DFT results

## HCHO* dissociating to CH<sub>2</sub>* + O* on Ru(0001) at 1.9 chd/nm², 1.59 nm² cell, chd: 1,3-cyclohexadiene
RPBE//rev-vdW-DF2 results
reaction barrier measured from the adsorbed reactant: 0.95 eV
reverse barrier referenced to the products adsorbed separately: 1.86 eV

## reaction ZrHCp2Cl* → ZrCp2Cl* + H* on Al-terminated D023-ZrAl3(110)
r²SCAN+rVV10//rev-vdW-DF2 results
remark: the same calculation in rev-vdW-DF2 missed its lab check; an earlier saddle may be higher
reaction barrier measured from the adsorbed reactant: 0.71 eV